4H-carborundum in P63mc, chromium-for-carbon substitution (Cr_C), 4H polytype, quasi-cubic (k) C site, charge +1, 3 unpaired electrons, Cr relaxed off the site, like an interstitial beside a vacancy, no free-carrier scattering, 1e20 defects/cm³
functional: PBEsol (partly with r2SCAN force constants) + T-matrix and Boltzmann transport
remark: the same calculation in r2SCAN missed its lab check on dopants that give free carriers; the defect's scattering is probably a little low; leaves out scattering by the defect's spin or reorientation; from a small supercell, whose images affect the defect strongly
mean phonon-defect scattering rate from the force-constant change alone (2 THz): 0.84 ns⁻¹
mean phonon-defect scattering rate from the force-constant change alone (3 THz): 7.2 ns⁻¹
mean phonon-defect scattering rate from the force-constant change alone (4 THz): 77 ns⁻¹
mean phonon-defect scattering rate from the force-constant change alone (6 THz): 90 ns⁻¹
mean phonon-defect scattering rate from the force-constant change alone (8 THz): 170 ns⁻¹
mean phonon-defect scattering rate from the force-constant change alone (12 THz): 160 ns⁻¹